| Formula | Symmetry | Case | lab value | Method | Result |
|---|---|---|---|---|---|
| MgNa2Cl4 | Pbam | - | - | r²SCAN+rVV10 | modulus of rigidity 16 GPa; Young's modulus 41 GPa |
| GaAl2P3 | Cc | interstitial H | - | r2SCAN | effective volume of one added hydrogen atom 7.8 Å3; total magnetic moment of the cell with one extra H atom relative to the pristine cell 0.00 μB |
| CaGaSiN3 | Cc | B on Si's site | - | r²SCAN, against HSE06's band edges | position of the defect's donor level below E_CBM 3.82 eV; acceptor ionization energy 1.23 eV; depth of the defect's deepest level from the nearer band edge 1.23 eV |
| silver perrhenate | I4_1/a | - | - | r²SCAN+rVV10 | modulus of rigidity 16 GPa; Young's modulus 44 GPa |
| LiCsO | Cmce | - | - | HSE06 | enthalpy of formation -1.38 eV atom⁻¹ |
| Mg4BaTe5 | P2_13 | - | - | a learned potential, on slabs that it relaxed and DFT didn't | area-weighted surface energy of the Wulff shape (MLIP-relaxed slabs, no DFT relaxation) 0.43 J/m^2; fractional contribution of the dominant facet family to the Wulff surface area, using MLFF-relaxed rather than DFT-relaxed slabs 50 %; flatness of the equilibrium crystal shape from slabs relaxed with a machine-learning potential rather than DFT 1; elongation of the equilibrium crystal shape from slabs relaxed with a machine-learned potential rather than DFT 1; sphericity of the equilibrium crystal shape from slabs relaxed with a machine-learning potential rather than DFT 0.96 |
| B20 rhenium monosilicide | - | - | density = 13.1 g/cm³ (FeSi type (B20), X-ray) | r2SCAN | density ρ 13.13 g/cc; energy relative to the most stable decomposition products 52 meV per atom; E_coh per atom 6.40 eV atom⁻¹; DOS at EF 0.62 per eV per atom |
| Re5WZr3 | R-3 | - | - | r2SCAN | average surface energy γ_avg of the Wulff particle 2.97 J/m^2; area fraction of the dominant facet family in the Wulff shape 29 %; flatness of the equilibrium crystal shape 1.01; equilibrium crystal shape (ECS) elongation 1; ECS sphericity 0.97; formation energy at a particle size of 5 nm 0.035 eV atom⁻¹ |
| InNaSe2 | R-3m | - | - | DD-r²SCANH with spin-orbit coupling | DD-r²SCANH direct–fundamental gap difference Eg,dir − Eg 0.28 eV |
| Ir3Ni2La | P6/mmm | - | - | r2SCAN | density ρ 14.23 g/cc; energy relative to the most stable decomposition products -30 meV per atom; E_coh per atom 6.22 eV atom⁻¹; DOS at EF 0.78 per eV per atom |
| Sc3GdS6 | P2_1/m | - | - | a learned potential, on slabs that it relaxed and DFT didn't | area-weighted surface energy of the Wulff shape (MLIP-relaxed slabs, no DFT relaxation) 0.90 J/m^2; fractional contribution of the dominant facet family to the Wulff surface area, using MLFF-relaxed rather than DFT-relaxed slabs 20 %; flatness of the equilibrium crystal shape from slabs relaxed with a machine-learning potential rather than DFT 1.1; elongation of the equilibrium crystal shape from slabs relaxed with a machine-learned potential rather than DFT 1.1; sphericity of the equilibrium crystal shape from slabs relaxed with a machine-learning potential rather than DFT 0.92 |
| GeSi2O6 | C2/c | - | - | HSE06 | magnetic moment 0.00 μB/atom |
| La2SbF3 | P-3m1 | - | - | r²SCAN+rVV10 | enthalpy of formation -3.45 eV atom⁻¹ |
| manganese orthovanadate(110) | P4_332 | - | - | r²SCAN+U | γ_surf 0.97 J/m^2 |
| Al17P18H3 | Cm | - | - | r2SCAN | enthalpy of formation -0.65 eV atom⁻¹ |
| Li2TlCa4InO8 | P2 | - | - | r²SCAN+rVV10 | magnetic moment 0.00 μB/atom |